Calculated properties

compound, space group, case, expt., functional, remark, ΔH_f [eV atom⁻¹]
orthorhombic Si₄TaW, "Pmma, No. 51", -, -, DFT-PBE, doubtful: it includes the strain energy of another functional's geometry, -0.11
cubic CCa₃Te, "Pm3̄m, No. 221", -, -, RPBE, -, -0.55
cubic Br₆K₂Se, -, -, -, DFT-PBE, -, -1.00
Ge2BiSb3S8, C222, -, -, PET-OMat-S (machine-learned potential), -, -0.16
trigonal C₃Ge₃Si₅Ta, "P3m1, No. 156", -, -, rev-vdW-DF2, -, 0.16
hexagonal MoN₂Ti, "P6₃/mmc, No. 194", -, -, DFT (r2SCAN), doubtful: it includes the strain energy of another functional's geometry, -1.09
tetragonal O₂Th, "P4₂/mnm, No. 136", -, "O2Th (fluorite, Fm-3m): formation enthalpy = -1226.4 kJ/mol (298 K, combustion calorimetry)", DFT (r2SCAN), -, -3.97
orthorhombic CoCu₂Ir₂Rh, "Pmm2, No. 25", -, -, DFT-PBEsol, -, 0.13
SnTiN2, R-3m, -, -, SevenNet-l3i5 (machine-learned potential), -, -0.46
Tl6MnO4, P63mc, -, -, PBE+U, -, -0.94
tetragonal ordered AgTa₀.₅Nb₀.₅O₃, "P4/m, No. 83", -, -, DFT-PBE, -, -1.90
rhombohedral AsINNa, "R3m, No. 160", -, -, PET-MAD-S 1.6 (machine-learned potential), -, 0.05
Cs2Ge2Br3I3, Cm, -, -, PBE+D3(BJ), doubtful: it includes the strain energy of another functional's geometry, -1.25
rhombohedral Co₃IrSi₄, "R3, No. 146", -, -, RPBE, doubtful: it includes the strain energy of another functional's geometry, -0.50
cubic AgLi₂Pd, "Fm3̄m, No. 225", -, -, PET-MAD-S 1.6 (machine-learned potential), -, -0.32
orthorhombic LaNi₃O₇Sr₂, "Pmm2, No. 25", -, -, PBE+U, -, -2.22
tetragonal Ba₂O₆SnZr, "P4/mmm, No. 123", -, -, DFT-PBE, doubtful: it includes the strain energy of another functional's geometry, -2.81
tetragonal AgF₂Li, "I4̄2d, No. 122", -, -, DFT (r2SCAN), doubtful: it includes the strain energy of another functional's geometry, -2.09
ZrTiN2, P-3m1, -, -, PW91, doubtful: it includes the strain energy of another functional's geometry, -1.67
Ge3C, R3m, -, -, DFT-PBEsol, -, 0.57
SnS2, -, sheet, -, MACE-MPA-0+D3(BJ) (machine-learned potential), -, -0.46
trigonal C₈PbSi₇, "P3m1, No. 156", -, -, DFT-PBEsol, -, 0.06
cubic Fe₃NiSi, "P2₁3, No. 198", -, -, DFT-PBE, -, -0.26
rhombohedral ordered MgSn₀.₅Ge₀.₅O₃, "R3, No. 146", -, -, revPBE+D3(BJ), -, -2.00
rhombohedral AgAuCl₂O₈, "R3m, No. 160", -, -, PBE+D3(BJ), doubtful, 0.25
trigonal ordered In₀.₅Al₀.₅As₀.₅Sb₀.₅, "P3m1, No. 156", -, -, PET-MAD-S 1.6 (machine-learned potential), -, -0.34
CuF₂, -, two-dimensional crystal, -, MS2, doubtful: it includes the strain energy of another functional's geometry, -1.44
Nb6AlSb, Pm-3, -, -, PET-OMAD-S (machine-learned potential), -, -0.26
trigonal Mg₃S₂Te, "P3m1, No. 156", -, -, DFT (LDA), -, -1.23
monoclinic ordered Mg₀.₂₅Cd₀.₅Zn₀.₂₅Se, "Pm, No. 6", -, -, MACE-MPA-0 (machine-learned potential), -, -0.80
tetragonal O₆RuSr₂Zr, "P4/mmm, No. 123", -, -, AM05, not the ground state; doubtful: it includes the strain energy of another functional's geometry, -2.61
orthorhombic ordered Al₁.₅Ga₀.₅NAs, "Fmm2, No. 42", -, -, DFT-PBE, -, -0.45